First-principles data

With r2SCAN ΔSCF on r2SCAN+rVV10 geometries, we obtain for a surface Ti atom (bonded to 6 O; 1.5 Å below the adsorbate-free surface's top heavy atom) beside intact adsorbed HfI4 on hydroxylated anatase TiO2 (001) facet with 4.7 singly coordinated OH groups per nm² (coverage = 0.78/nm2) (remark: its lab check passed, but had no case like this; the real surface's full reconstruction is left out; less sure for a transition metal in a compound) an initial-state part of the Ti 2p3/2 shift (relative to the substrate's own line) of 0.37 eV. With r2SCAN ΔSCF on r2SCAN+rVV10 geometries, we obtain for a Ti atom (in Cl3Ti; bonded to 3 Cl, and to 2 Ge and 2 Si of the surface) of reacted TiCl4 (split into Cl3Ti (on Ge and Si) and Cl (on Si)) on clean Si0.5Ge0.5(100)-p(2×2) with buckled dimers (coverage = 0.82/nm2) (remark: not checked against measurements; one random arrangement of the alloy; other products may be lower; less sure for a transition metal in a compound) an initial-state part of the Ti 2p3/2 shift (relative to Ti bonded to 4 Cl in gaseous TiCl4) of -0.81 eV.